{"formula": "elementary step Ir(hfac)(CO)2* → Ir(CF3C(O)CC(CF3)O)(CO)2* + H* on NH-precovered Ir(211) (7.7 NH/nm²)", "case": "1.82 nm² cell, hfac: hexafluoroacetylacetonate", "xc": "RPBE//rev-vdW-DF2", "remark": "an adsorbed state may be short-lived; it may split as it lands; the barrier may be far too high, as the path may not begin at the reactant's lowest pose; the reactant is unbound in this method, so this means little", "energy barrier for the surface reaction from the adsorbed initial state [eV]": 2.58}
{"formula": "hydrogenated a-SiCN containing 21 atom % H (Si46N32C26H28 supercell)", "case": "reaction Si-C + H2 → Si-H + H-C of one molecule with one Si-C bond, lowest among the bonds of this kind examined", "xc": "r²SCAN+rVV10", "remark": "barely checked against measurements; the glass is a bond-switching model; this glass's gap and easiest reactions may be those of defects; probably about 0.2 eV too low, to judge by coupled cluster on molecules", "E_TS (vs. free gas + empty glass) [eV]": 1.37}